We ran r²SCAN+rVV10 on La3Y2ScTe6 in C2/m, #12 and found that its width of hyperbolic range is 0.00 eV and its mean interband ε2 from 800 to 2500 nm is 5.0.
When YGa2Sb in P4/mmm is calculated with DFT-r2SCAN, the width of hyperbolic range is 0.00 eV and the mean interband ε2 from 800 to 2500 nm is 67.
We ran DFT-r2SCAN on Mg2Hf4Zr in Cmmm, #65 and found that its width of hyperbolic range is 0.00 eV and its mean interband ε2 from 800 to 2500 nm is 50.
We ran DFT-r2SCAN on Zr8Pd3Zn in P4/mmm, #123 and found that its width of hyperbolic range is 0.00 eV and its mean interband ε2 from 800 to 2500 nm is 37.
We ran DFT-r2SCAN on Sc4PSe3 in Cmmm, #65 and found that its width of hyperbolic range is 0.00 eV and its mean interband ε2 from 800 to 2500 nm is 14.
When MnPt5Sn in P4/mmm, #123 is calculated with DFT-r2SCAN, the width of hyperbolic range is 0.00 eV and the mean interband ε2 from 800 to 2500 nm is 36.
We ran DFT-r2SCAN on Ba2Zn3Ga5 in P-4m2, #115 and found that its width of hyperbolic range is 0.00 eV and its mean interband ε2 from 800 to 2500 nm is 33.
We ran DFT-r2SCAN on YNiAs2 in P4/nmm, #129 and found that its width of hyperbolic range is 0.00 eV and its mean interband ε2 from 800 to 2500 nm is 43.
We ran DFT-r2SCAN on Sc5IrAu4 in P4/mmm, #123 and found that its width of hyperbolic range is 0.00 eV and its mean interband ε2 from 800 to 2500 nm is 17.
When Mg2AuGa2 in C2/m, #12 is calculated with DFT-r2SCAN, the width of hyperbolic range is 0.00 eV and the mean interband ε2 from 800 to 2500 nm is 41.
When Cu5Sb in Cmmm, #65 is calculated with DFT-r2SCAN, the width of hyperbolic range is 0.00 eV and the mean interband ε2 from 800 to 2500 nm is 22.
When Ta5Mo4Mn in P4/mmm, #123 is calculated with DFT-r2SCAN, the width of hyperbolic range is 0.00 eV and the mean interband ε2 from 800 to 2500 nm is 35.